According to PBEsol, tetragonal V8Ru (101) (No. 139) (film 11.2 angstroms in thickness) has a work function of 3.89 eV.
Experiment gives undoped WO3 (P21/c) a band gap of 2.6 eV (bulk). At the DD-PBE0 level, substitutional aluminum on the tungsten site (Al_{W}) (site 2 of 2) in gamma-WO3 (substituted fraction x = 1/8) (remark: doubtful) shows a theoretical widest gap near the Fermi level of 1.748 eV.
According to r2SCAN, cubic MnIr3 (111) (No. 221) (film 6.5 angstroms in thickness) has a density of states within about 0.2 eV of the Fermi level of 1.111 states/eV per atom, a spin polarisation near the Fermi level of 32.44 % and a largest spin moment on one atom of 4.057 μB.
According to MACE-MPA-0 (machine-learned potential), substitutional rhenium on the aluminum site (Re_{Al}) in B8 AlAs (substituted fraction x = 1/36) has a substitution energy of 1.37 eV.
According to PBEsol, monoclinic SrCa5Se6 (010) (No. 12) (film 18.9 angstroms in thickness) has a surface energy of 0.89 J/m2.
According to PBEsol, triclinic Bi6As2SbS11 (No. 1) (dopants far apart) has a shortest distance between the two Sb atoms of 5.296 Å.
According to PBEsol, V substituting for W in Nb3WMo4 (P4/mmm) (1 in 4) has a density of states within about 0.4 eV of the Fermi level of 0.600 states/eV per atom.
At the PBEsol level, the (101) surface of Ti4WGe3 (I4/mcm) (4.5 Å film) shows a density of states within about 0.2 eV of the Fermi level of 1.059 states/eV per atom.
At the PET-OMat-S (machine-learned potential) level, a neutral sulfur-on-tellurium antisite (S_{Te}) in orthorhombic Zn4S2SeTe (No. 25) (32-atom supercell, elemental reference states) shows a formation energy of -0.79 eV.
According to optB88-vdW, substitutional cadmium on the indium site (Cd_{In}) (site 3 of 3) in monoclinic Sr2AuIn3 (No. 8) (substituted fraction x = 1/12) has a density of states within about 0.4 eV of the Fermi level of 0.471 states/eV per atom.
According to HSE06, monoclinic IrSbP (001) (No. 14) (film 11.5 angstroms in thickness) (remark: doubtful: it includes the strain energy of another functional's geometry) has a surface energy of 1.47 J/m2.
According to N12, CoPtCu (I4mm) (remark: doubtful: it includes the strain energy of another functional's geometry) has a formation energy of 0.00 eV/atom.
At the r2SCAN level, substitutional lithium on the gallium site (Li_{Ga}) (site 3 of 3) in orthorhombic Y4ZnGa3 (No. 25) (substituted fraction x = 1/12) shows a density of states within about 0.4 eV of the Fermi level of 0.881 states/eV per atom.
At the r2SCAN level, a neutral aluminum vacancy (V_{Al}) in hexagonal LaPd2Al3 (No. 191) (36 atoms per supercell) shows a mean outward shift of the defect site's first shell of neighbours of -0.005 Å and a largest shift of a host atom of 0.055 Å.
According to HSE06, hexagonal AuZn5 (10-10) (No. 189) (film 4.1 angstroms in thickness) (remark: doubtful: it includes the strain energy of another functional's geometry) has a surface energy of 0.99 J/m2.
According to r2SCAN+rVV10, rhombohedral SrNiSi2 (No. 160) has a volume of 19.1 Å³/atom.